Relaxed structures from a DFT study of these cases:
- Mo(CO)6 adsorbed on a full inhibitor layer of benzotriazole (bound by benzotriazole → C6H4N3* + ½ H2; 5.0 per nm²) on bare TiN(100)
- the reaction [C6H4N3]* + Mo(CO)6 → [C6H4N3]Mo(CO)5* + CO at a full inhibitor layer of benzotriazole (bound by benzotriazole → C6H4N3* + ½ H2; 5.0 per nm²) on bare TiN(100)
- the reaction Mo(CO)6 → Mo(CO)5* + CO* at a full inhibitor layer of benzotriazole (bound by benzotriazole → C6H4N3* + ½ H2; 5.0 per nm²) on bare TiN(100)
- Mo(CO)6 adsorbed on a full inhibitor layer of benzotriazole (bound by benzotriazole → C6H4N3* + ½ H2; 5.0 per nm²), less one molecule per cell, on bare TiN(100)
- the reaction Mo(CO)6 → Mo(CO)5* + CO* at a full inhibitor layer of benzotriazole (bound by benzotriazole → C6H4N3* + ½ H2; 5.0 per nm²), less one molecule per cell, on bare TiN(100)
- the reaction [C6H4N3]* + Mo(CO)6 → [C6H4N3]Mo(CO)5* + CO at a full inhibitor layer of benzotriazole (bound by benzotriazole → C6H4N3* + ½ H2; 5.0 per nm²), less one molecule per cell, on bare TiN(100)

They can include metastable forms and reference structures, such as a clean host or a free molecule. Learned potentials proposed many of the starting structures, and made any amorphous part.

A slab (C54H32MoN104O6Ti80), relaxed in r2SCAN+rVV10 with the first 80 atoms held:
277
Lattice="13.3585 0 0 0 13.3585 0 0 0 32.5" pbc="T T F"
N 0 0 6
N 6.679 0 6
Ti 4.676 0.668 6
Ti 11.355 0.668 6
N 2.672 1.336 6
N 9.351 1.336 6
Ti 0.668 2.004 6
Ti 7.347 2.004 6
N 5.343 2.672 6
N 12.023 2.672 6
Ti 3.34 3.34 6
Ti 10.019 3.34 6
N 1.336 4.008 6
N 8.015 4.008 6
Ti 6.011 4.676 6
Ti 12.691 4.676 6
N 4.008 5.343 6
N 10.687 5.343 6
Ti 2.004 6.011 6
Ti 8.683 6.011 6
N 0 6.679 6
N 6.679 6.679 6
Ti 4.676 7.347 6
Ti 11.355 7.347 6
N 2.672 8.015 6
N 9.351 8.015 6
Ti 0.668 8.683 6
Ti 7.347 8.683 6
N 5.343 9.351 6
N 12.023 9.351 6
Ti 3.34 10.019 6
Ti 10.019 10.019 6
N 1.336 10.687 6
N 8.015 10.687 6
Ti 6.011 11.355 6
Ti 12.691 11.355 6
N 4.008 12.023 6
N 10.687 12.023 6
Ti 2.004 12.691 6
Ti 8.683 12.691 6
Ti 0 0 8.112
Ti 6.679 0 8.112
N 4.676 0.668 8.112
N 11.355 0.668 8.112
Ti 2.672 1.336 8.112
Ti 9.351 1.336 8.112
N 0.668 2.004 8.112
N 7.347 2.004 8.112
Ti 5.343 2.672 8.112
Ti 12.023 2.672 8.112
N 3.34 3.34 8.112
N 10.019 3.34 8.112
Ti 1.336 4.008 8.112
Ti 8.015 4.008 8.112
N 6.011 4.676 8.112
N 12.691 4.676 8.112
Ti 4.008 5.343 8.112
Ti 10.687 5.343 8.112
N 2.004 6.011 8.112
N 8.683 6.011 8.112
Ti 0 6.679 8.112
Ti 6.679 6.679 8.112
N 4.676 7.347 8.112
N 11.355 7.347 8.112
Ti 2.672 8.015 8.112
Ti 9.351 8.015 8.112
N 0.668 8.683 8.112
N 7.347 8.683 8.112
Ti 5.343 9.351 8.112
Ti 12.023 9.351 8.112
N 3.34 10.019 8.112
N 10.019 10.019 8.112
Ti 1.336 10.687 8.112
Ti 8.015 10.687 8.112
N 6.011 11.355 8.112
N 12.691 11.355 8.112
Ti 4.008 12.023 8.112
Ti 10.687 12.023 8.112
N 2.004 12.691 8.112
N 8.683 12.691 8.112
Ti 4.687 0.653 10.247
Ti 11.341 0.652 10.243
Ti 0.665 2 10.229
Ti 7.348 2.018 10.228
N 5.339 2.67 10.249
N 12.018 2.669 10.238
Ti 3.345 3.346 10.25
Ti 10.015 3.35 10.247
Ti 6.009 4.688 10.241
Ti 12.697 4.674 10.223
Ti 1.998 5.984 10.236
N 0.003 6.674 10.247
Ti 4.688 7.347 10.227
Ti 11.347 7.334 10.226
N 2.662 8.014 10.246
Ti 0.638 8.682 10.241
Ti 7.335 8.678 10.238
Ti 3.348 10.04 10.227
Ti 10.038 10.03 10.239
N 8.017 10.682 10.224
Ti 6.016 11.36 10.222
Ti 8.708 12.694 10.235
N 0.004 13.353 10.211
N 6.691 0.004 10.261
N 2.677 1.326 10.262
N 9.352 1.348 10.253
N 1.343 3.995 10.269
N 8.013 4.018 10.275
N 4.002 5.345 10.257
N 10.676 5.34 10.266
Ti 8.662 6.008 10.255
N 6.675 6.687 10.279
N 9.342 8.013 10.25
N 12.018 9.341 10.265
N 5.339 9.357 10.258
N 1.325 10.679 10.261
Ti 12.658 11.351 10.253
N 4.012 12.026 10.265
N 10.69 12.023 10.256
Ti 2.003 12.67 10.253
N 0.699 1.954 12.233
N 7.347 2.014 12.204
N 5.997 4.702 12.224
N 12.71 4.653 12.208
N 11.362 7.33 12.205
Ti 2.648 8.003 12.228
N 10.03 10.029 12.223
N 8.715 12.688 12.212
N 11.317 0.73 12.304
Ti 2.677 1.305 12.29
Ti 12.038 2.693 12.328
N 4.635 7.405 12.268
Ti 9.327 7.992 12.344
N 3.29 10.01 12.276
Ti 1.338 10.674 12.311
Ti 7.999 10.656 12.311
N 12.688 11.285 12.309
N 6.065 11.371 12.262
Ti 13.324 13.329 12.267
Ti 6.727 0.005 12.379
N 4.7 0.657 12.413
Ti 9.361 1.391 12.396
Ti 5.328 2.644 12.354
N 3.341 3.328 12.409
N 10.015 3.358 12.42
Ti 1.356 3.984 12.4
Ti 7.975 4.048 12.427
Ti 4.012 5.343 12.379
Ti 10.693 5.341 12.384
N 2.001 6.004 12.398
N 8.668 6.017 12.43
Ti 0.011 6.667 12.369
Ti 6.645 6.732 12.444
N 0.657 8.665 12.4
N 7.33 8.689 12.398
Ti 11.997 9.326 12.417
Ti 5.295 9.372 12.382
Ti 4.046 12.043 12.402
N 2.012 12.668 12.352
Ti 10.668 12.032 12.703
C 12.069 12.737 14.075
N 12.803 2.877 14.303
N 5.991 2.984 14.329
N 10.037 8.274 14.289
N 8.505 10.85 14.33
N 7.591 0.344 14.371
N 8.679 1.163 14.399
N 11.562 5.636 14.401
N 4.673 5.786 14.374
N 12.766 6.264 14.372
N 4.81 10.086 14.404
N 4.54 11.428 14.439
O 13.077 13.233 14.436
N 0.664 3.429 14.506
N 7.124 3.715 14.457
N 5.811 6.513 14.527
N 11.244 8.85 14.506
N 9.647 11.549 14.532
O 1.084 10.838 14.764
O 2.477 0.685 14.907
N 12.361 2.174 15.3
N 9.474 7.778 15.346
N 7.96 10.398 15.416
N 5.397 2.717 15.459
N 4.027 5.576 15.486
N 7.215 13.316 15.545
N 11.277 5.146 15.575
C 13.274 6.171 15.622
H 1.817 7.232 15.632
N 5.017 9.573 15.576
C 8.949 1.363 15.719
C 0.898 11.45 15.745
C 4.702 11.787 15.738
H 4.697 0.61 15.844
C 1.004 3.052 15.772
C 7.239 3.961 15.788
C 11.449 8.706 15.848
C 2.273 0.124 15.889
H 10.393 2.967 15.854
C 5.87 6.8 15.86
C 9.824 11.567 15.882
H 8.974 5.237 16.061
H 2.937 3.923 16.218
C 1.089 6.663 16.198
H 7.576 8.076 16.188
C 13.302 2.25 16.258
H 0.092 9.381 16.326
C 8.031 0.572 16.442
C 9.812 2.232 16.383
C 6.155 3.301 16.419
C 12.32 5.46 16.388
C 10.312 8.045 16.372
C 8.755 10.821 16.43
H 11.498 12.884 16.352
C 4.75 13.033 16.382
C 8.153 4.712 16.53
C 4.748 6.185 16.459
C 4.973 10.604 16.456
C 2.118 3.314 16.581
C 6.75 7.556 16.642
C 12.515 9.006 16.7
C 10.731 12.22 16.723
C 13.303 1.679 17.542
C 1.253 6.438 17.546
Mo 1.329 12.436 17.465
C 12.525 5.204 17.747
C 10.169 7.755 17.732
C 2.169 10.704 17.684
C 5.003 13.032 17.733
C 8.041 0.537 17.841
C 9.812 2.185 17.76
C 5.991 3.327 17.807
C 4.525 6.229 17.843
C 5.201 10.62 17.838
C 8.612 10.634 17.807
H 12.421 1.178 17.926
C 2.1 2.791 17.857
C 7.97 4.729 17.894
O 2.47 9.6 17.853
H 2.107 6.875 18.042
C 6.506 7.607 17.994
C 12.372 8.707 18.037
H 9.272 7.273 18.095
C 10.544 12.062 18.077
H 5.073 0.623 18.248
H 7.789 10.054 18.197
C 1.029 2.007 18.347
H 5.162 2.816 18.279
H 10.449 2.873 18.305
H 11.787 4.668 18.33
C 0.32 5.703 18.308
H 3.714 5.67 18.287
H 5.345 9.697 18.378
H 7.365 13.255 18.384
C 8.955 1.337 18.483
H 2.926 3.004 18.526
C 6.915 4.041 18.529
H 8.667 5.283 18.511
C 5.208 11.844 18.461
C 5.413 6.951 18.599
C 11.206 8.112 18.559
H 7.184 8.162 18.631
C 9.528 11.251 18.621
H 13.204 8.894 18.703
H 11.172 12.616 18.759
C 0.119 11.697 18.889
C 2.4 13.032 19.092
H 1.023 1.721 19.391
H 0.511 5.553 19.364
H 5.381 11.903 19.53
H 8.993 1.343 19.567
H 6.829 4.096 19.608
H 11.15 7.91 19.622
H 5.292 7 19.675
H 9.455 11.154 19.697
O 12.931 11.299 19.819
O 2.987 13.251 20.053

A slab (C48H32N104Ti80), relaxed in r2SCAN+rVV10 with the first 80 atoms held:
264
Lattice="13.3585 0 0 0 13.3585 0 0 0 27.5" pbc="T T F"
N 0 0 6
N 6.679 0 6
Ti 4.676 0.668 6
Ti 11.355 0.668 6
N 2.672 1.336 6
N 9.351 1.336 6
Ti 0.668 2.004 6
Ti 7.347 2.004 6
N 5.343 2.672 6
N 12.023 2.672 6
Ti 3.34 3.34 6
Ti 10.019 3.34 6
N 1.336 4.008 6
N 8.015 4.008 6
Ti 6.011 4.676 6
Ti 12.691 4.676 6
N 4.008 5.343 6
N 10.687 5.343 6
Ti 2.004 6.011 6
Ti 8.683 6.011 6
N 0 6.679 6
N 6.679 6.679 6
Ti 4.676 7.347 6
Ti 11.355 7.347 6
N 2.672 8.015 6
N 9.351 8.015 6
Ti 0.668 8.683 6
Ti 7.347 8.683 6
N 5.343 9.351 6
N 12.023 9.351 6
Ti 3.34 10.019 6
Ti 10.019 10.019 6
N 1.336 10.687 6
N 8.015 10.687 6
Ti 6.011 11.355 6
Ti 12.691 11.355 6
N 4.008 12.023 6
N 10.687 12.023 6
Ti 2.004 12.691 6
Ti 8.683 12.691 6
Ti 0 0 8.112
Ti 6.679 0 8.112
N 4.676 0.668 8.112
N 11.355 0.668 8.112
Ti 2.672 1.336 8.112
Ti 9.351 1.336 8.112
N 0.668 2.004 8.112
N 7.347 2.004 8.112
Ti 5.343 2.672 8.112
Ti 12.023 2.672 8.112
N 3.34 3.34 8.112
N 10.019 3.34 8.112
Ti 1.336 4.008 8.112
Ti 8.015 4.008 8.112
N 6.011 4.676 8.112
N 12.691 4.676 8.112
Ti 4.008 5.343 8.112
Ti 10.687 5.343 8.112
N 2.004 6.011 8.112
N 8.683 6.011 8.112
Ti 0 6.679 8.112
Ti 6.679 6.679 8.112
N 4.676 7.347 8.112
N 11.355 7.347 8.112
Ti 2.672 8.015 8.112
Ti 9.351 8.015 8.112
N 0.668 8.683 8.112
N 7.347 8.683 8.112
Ti 5.343 9.351 8.112
Ti 12.023 9.351 8.112
N 3.34 10.019 8.112
N 10.019 10.019 8.112
Ti 1.336 10.687 8.112
Ti 8.015 10.687 8.112
N 6.011 11.355 8.112
N 12.691 11.355 8.112
Ti 4.008 12.023 8.112
Ti 10.687 12.023 8.112
N 2.004 12.691 8.112
N 8.683 12.691 8.112
N 6.684 0.005 10.233
Ti 4.691 0.661 10.219
Ti 11.328 0.672 10.242
N 2.677 1.339 10.244
Ti 0.66 2.023 10.212
Ti 7.359 2.022 10.231
Ti 3.347 3.357 10.245
Ti 6.012 4.689 10.242
Ti 12.69 4.669 10.235
Ti 1.996 5.979 10.244
Ti 4.693 7.349 10.231
Ti 11.35 7.335 10.227
N 2.666 8.008 10.243
Ti 0.644 8.669 10.217
N 12.02 9.344 10.22
Ti 3.363 10.031 10.21
Ti 10.021 10.012 10.223
N 1.332 10.683 10.234
Ti 12.662 11.348 10.214
Ti 6.012 11.354 10.224
N 4.013 12.027 10.248
Ti 2.022 12.684 10.227
Ti 8.691 12.694 10.226
N 13.354 13.356 10.241
N 9.35 1.342 10.279
N 5.342 2.675 10.25
N 12.013 2.665 10.252
Ti 10.013 3.338 10.258
N 1.341 4.001 10.27
N 8.017 4.017 10.28
N 4.005 5.35 10.271
N 10.678 5.336 10.267
Ti 8.675 6.01 10.264
N 0.002 6.669 10.255
N 6.685 6.69 10.269
N 9.347 8.01 10.287
Ti 7.345 8.685 10.262
N 5.35 9.356 10.262
N 8.016 10.683 10.258
N 10.684 12.024 10.252
Ti 2.682 1.328 12.238
N 0.697 1.94 12.231
N 7.346 2.015 12.214
N 12.708 4.641 12.215
N 5.998 4.7 12.221
N 11.359 7.339 12.219
Ti 2.648 8.006 12.224
N 10.027 10.006 12.211
Ti 1.337 10.684 12.22
N 8.69 12.696 12.206
Ti 0.003 13.339 12.227
N 4.638 7.414 12.256
Ti 12.054 9.364 12.322
N 3.288 10.003 12.251
N 6.047 11.371 12.283
Ti 6.673 13.347 12.333
N 4.678 0.666 12.376
N 11.352 0.657 12.399
Ti 5.336 2.656 12.362
Ti 12.017 2.655 12.354
N 3.341 3.333 12.407
N 10.011 3.333 12.43
Ti 1.341 3.988 12.41
Ti 7.99 4.018 12.44
Ti 4.014 5.349 12.399
Ti 10.682 5.333 12.386
N 2.002 6.007 12.414
N 8.685 6.019 12.44
Ti 6.688 6.721 12.4
Ti 13.356 6.668 12.384
Ti 9.402 8.029 12.404
N 0.671 8.68 12.367
N 7.349 8.702 12.431
Ti 5.312 9.392 12.39
Ti 8.02 10.68 12.379
N 12.692 11.356 12.365
Ti 3.998 12.047 12.376
Ti 10.682 12.024 12.387
N 1.997 12.686 12.388
Ti 9.321 1.333 12.454
N 7.286 0.288 14.298
N 12.814 2.826 14.329
N 5.995 3.011 14.342
N 11.634 9.108 14.314
N 11.496 5.627 14.358
N 4.747 5.868 14.417
N 12.7 6.258 14.389
N 5.951 6.494 14.38
N 4.801 10.152 14.426
N 8.774 11.059 14.367
N 4.256 11.401 14.372
N 10.004 11.645 14.381
N 8.469 0.931 14.493
N 0.667 3.415 14.464
N 7.16 3.702 14.455
N 10.46 8.484 14.585
H 0.838 10.234 15.034
N 12.427 2.155 15.377
N 6.638 13.355 15.385
N 5.371 2.827 15.47
N 11.149 5.122 15.503
C 12.299 9.252 15.48
H 3.211 0.429 15.626
N 4.186 5.925 15.598
C 6.164 6.987 15.621
H 8.069 8.032 15.561
N 4.847 9.672 15.631
N 8.309 10.797 15.552
C 3.961 11.739 15.648
C 1.076 3.102 15.728
C 13.141 6.144 15.665
C 10.344 11.748 15.687
C 8.561 1.065 15.845
C 7.265 4.002 15.777
H 1.741 7.089 15.768
C 0.189 9.801 15.791
H 12.323 12.647 15.769
N 10.335 8.226 15.857
H 9.054 5.203 16.026
H 2.996 4.072 16.062
C 7.213 7.736 16.148
C 3.442 12.907 16.216
H 10.393 2.143 16.269
C 0.047 2.316 16.304
C 0.95 6.574 16.298
C 11.492 12.231 16.325
C 7.402 0.461 16.398
C 6.138 3.428 16.415
C 12.143 5.433 16.373
C 5.048 6.608 16.398
C 4.341 10.636 16.448
C 9.263 11.212 16.427
C 2.208 3.452 16.471
C 8.198 4.747 16.501
C 11.464 8.697 16.471
C 9.512 1.665 16.677
C 0.564 9.789 17.118
H 1.522 10.208 17.405
C 7.121 8.072 17.476
C 0.093 1.888 17.635
C 1.06 6.29 17.641
C 3.311 12.919 17.589
C 12.272 5.149 17.736
C 11.517 12.143 17.698
C 7.174 0.411 17.777
C 2.237 3.025 17.782
C 5.956 3.53 17.799
C 4.974 6.95 17.753
C 11.855 8.694 17.813
C 4.203 10.665 17.84
C 9.288 11.175 17.825
C 7.985 4.863 17.856
H 7.928 8.639 17.924
C 9.27 1.613 18.032
H 2.927 0.451 18.066
H 12.632 1.324 18.06
C 13.084 9.244 18.113
H 1.948 6.611 18.171
H 12.407 12.46 18.229
H 6.281 13.295 18.168
H 5.124 3.035 18.281
H 11.502 4.597 18.262
C 6.023 7.678 18.272
C 1.198 2.264 18.364
H 3.076 3.312 18.404
H 8.678 5.455 18.444
C 0.06 5.594 18.354
H 4.143 6.628 18.368
H 4.505 9.817 18.44
H 8.436 10.81 18.384
C 10.428 11.636 18.441
C 3.683 11.817 18.391
C 6.888 4.254 18.503
C 8.124 0.993 18.581
H 11.214 8.273 18.578
H 9.981 2.076 18.708
H 0.066 9.256 19.142
H 6.015 7.947 19.323
H 1.276 1.981 19.407
H 0.213 5.394 19.408
H 10.499 11.616 19.522
H 3.563 11.891 19.466
H 6.783 4.365 19.576
H 7.996 0.991 19.657
